DFT results

Ca2Y2Au3 [R-3m], (10-11) facet, 8.5 Å thin film by r2SCAN meta-GGA => surface energy 0.8 J/m²
Y2ZrN3 [P-3m1], (10-10) facet, 11.6 Å thin film by HSE06 hybrid DFT (remark: doubtful: it includes the strain energy of another functional's geometry) => surface energy 2.3 J/m²
MnAg3Se4 [I-42m], (100) facet, 14.6 Å thin film by AM05 (remark: doubtful: it includes the strain energy of another functional's geometry) => surface energy 0.1 J/m²
Ti3V [Cmcm], (110) facet, 10.8 Å thin film by PET-MAD-S 1.6 (machine-learned potential) => surface energy 2.3 J/m²
Mn3C2 [R-3c], (0001) facet, 4.4 Å thin film by DFT (PBEsol) => surface energy 2.9 J/m²
NbPt4Pd2 [C2/m], (100) facet, 8.7 Å thin film by PET-OMAD-S (machine-learned potential) => surface energy 2.1 J/m²
CoPTe [P21/c], (010) facet, 11.5 Å thin film by r2SCAN meta-GGA (remark: doubtful: it includes the strain energy of another functional's geometry) => surface energy 1.1 J/m²
FeCo4Pt5 [Pmmm], (110) facet, 8.6 Å thin film by MACE-MPA-0 (machine-learned potential) => surface energy 1.8 J/m²
BaCa2Sn [Cmcm], (001) facet, 13.5 Å thin film by r2SCAN meta-GGA => surface energy 0.6 J/m²
Co5Ni2 [C2/m], (001) facet, 10.8 Å thin film by DFT (PBEsol) => surface energy 3.0 J/m²
TiAgIn [C2/m], (001) facet, 9.6 Å thin film by DFT (PBEsol) (remark: doubtful: a label or description may not fit the structure that was computed) => surface energy 1.2 J/m²
Nb4GaSb2 [I4/mcm], (101) facet, 11.2 Å thin film by DFT (PBEsol) => surface energy 1.9 J/m²